Calculated properties

* La2Pd6Sn (space group P-3, trigonal), neutral Pd_i defect, simulation box of 27 atoms: r²SCAN greatest distance moved by any host atom 0.572 Å
* Cs4AsP5 (space group Cm, monoclinic): PET-OMat-S (machine-learned potential) K0 13 GPa
* La2PtNi3As4 (space group C222, orthorhombic), Ag_Ni defect (5-fold site), 1 in every 9 substituted: HISS DOS near EF (about ±0.4 eV) 0.286 states/eV per atom
* BaRuIrGe2 (space group I-4m2), (100) surface, 12.8 Å film: HSE electron work function 3.70 eV
* Ti3Cr3CN5 (space group P3m1), neutral Cr vacancy (site 3 of 3), 48-atom cell: PBEsol+DMFT (remark: not the ground state) largest lasting magnetic moment of any d shell in the paramagnetic regime 2.815 μ_B, maximum instantaneous local moment of a d shell 3.052 μ_B
* AgCu4 (space group I4/mmm, tetragonal): HSE theoretical bandgap 0.00 eV
* BaRh2Sb (space group R-3m), Pb substituting for Sb, 1 in 8: r²SCAN energy of substitution 1.19 eV
* Li2CoGeS4 (space group Pc, monoclinic), Fe_Co defect, 1 in every 4 substituted: r²SCAN net spin magnetic moment per cell 13 μ_B, max. atomic spin moment ms 3.391 μ_B
* LaScNi2Sn2(10-10) surface (space group P-3m1, trigonal), 11.5 Å thick film: r²SCAN+SOC electron work function 4.61 eV
* Li2SrAsH (space group Cmcm): GGA-PBEsol frequency of the lowest Γ-point optical mode (negative values denote imaginary frequencies) 61.44 1/cm
* Sr2Pd4Sn3As (space group P-4m2), neutral Sn-on-Pd antisite (site 1 of 3), 30-atom cell: HSE03 DOS near EF (about ±0.4 eV) 0.415 states/eV per atom
* TiPt4S3Se7 (space group P3m1), neutral Se-on-Pt antisite (site 1 of 4), 45-atom cell: r²SCAN (remark: doubtful: the average over energy may be far from the value at the Fermi level itself, and can even change the other way) DOS near EF (about ±0.4 eV) 0.202 states/eV per atom
* chalcopyrite CdSiAs2 (space group I-42d), Nb substituting for Si, 1 in 8: GGA-PBEsol unit-cell edge length a 5.885 Å, unit-cell parameter c 11.11 Å, avg. dopant–NN distance (4 neighbors) 2.477 Å, per-atom volume change ΔV/V0 1.253 %
* Sc2Cu6Ge (space group C2/m, monoclinic): r²SCAN cell volume per atom 14.3 Å^3/atom
* MgNi4Zn (space group F-43m, cubic), In_Zn defect, 1 in every 4 substituted: r²SCAN unit-cell edge length a 6.685 Å, avg. dopant–NN distance (16 neighbors) 2.830 Å, per-atom volume change ΔV/V0 1.807 %
* CaLa2ThN4 (space group I4/mmm, tetragonal): r²SCAN+rVV10+SOC theoretical HOMO-LUMO gap 0.152 eV
* ReSTe (space group F-43m, cubic): SCAN theoretical HOMO-LUMO gap 0.189 eV
* Zr4PtCu (space group P4/mmm, tetragonal), neutral V_Cu defect, supercell size: 24 atoms, reference: pure elements: r²SCAN+SOC (remark: doubtful: it includes the strain energy of another functional's geometry) formation enthalpy 1.19 eV
* BaZn2Bi2 (space group I4/mmm, tetragonal): SOGGA DOS near EF (about ±0.2 eV) 0.289 states/eV per atom
* Y8Ag2Ga, thin (100)-oriented layer, thickness ≈ 8 Å, indices referred to the ordered cell, Cu substituted for the outermost Ag: GGA-PBEsol electron work function 3.14 eV
* FeCo4Ni8 (space group C2/m), (001) surface, 10.1 Å film: HSE (remark: doubtful: the cells may be in different spin or electronic states, so their differences needn't come from the stated change) net magnetization 1.33 Bohr magnetons per atom
* Nb2VO6 (space group P4_2/mnm, tetragonal), neutral Vac_O defect (site 2 of 2), simulation box of 36 atoms: HSE (remark: not the ground state) DOS near EF (about ±0.4 eV) 0.068 states/eV per atom, spin polarisation near the Fermi level 51.96 %, net spin magnetic moment per cell 8 μ_B, max. atomic spin moment ms 2.062 μ_B
* GePbC(11-20) surface (space group P-3m1, trigonal), 3.9 Å thick film: r²SCAN valence band maximum below the vacuum level 4.57 eV
* Ag2SiAs2 (space group I-42d, tetragonal): r²SCAN mh* (harmonic average over directions) 0.099 m_e